DFT results

formula  space group  functional  average imaginary part of the interband relative permittivity (800–2500 nm)
Ni3Sc2P4  P-4m2, tetragonal  r²SCAN  29
Ga4Ir2Sc  R-3m, rhombohedral  r²SCAN  18
MoErB3  P21/m, monoclinic  r²SCAN  33
Rh2Sr3  Cmmm, orthorhombic  r²SCAN  19
Pd15GaBi4  P4/mmm  r²SCAN  32
Cu4Sc2YGe2Si2  Immm, orthorhombic  r²SCAN  19
Y5In6  Immm  r²SCAN  28
Nb2IrSi2  P4/mbm  r²SCAN  27
La6SbSe2S3  C2/m, monoclinic  r2SCAN+rVV10  21
Pt4Rh5  I4/mmm, tetragonal  r²SCAN  70
LaAuSe  P4/nmm  r2SCAN+rVV10  19
AuNiSc2C  P4/mmm, tetragonal  r²SCAN  21
AlHf4C2N  P63/mmc, hexagonal  r²SCAN  20
ZrNiTe2  Cmce, orthorhombic  r2SCAN+rVV10  14
SrIn2Al2  I4/mmm  r²SCAN  23
GaAg3Sr2Ge4  P-4m2, tetragonal  r²SCAN  22
Sc2CBi  P63/mmc, hexagonal  r²SCAN  27
SnNbLa  P4/nmm, tetragonal  r²SCAN  18
Zr2NbZn6  P6/mmm  r²SCAN  26
LaZnIn2  Cmcm  r²SCAN  41
β-AlYbB4  -  r²SCAN  31
SnLa8Sb3Te4  R-3m, rhombohedral  r2SCAN+rVV10  2.1
Sn4Cu4Ho3  Immm, orthorhombic  r²SCAN  21
Ca6PdIn5  Immm  r²SCAN  19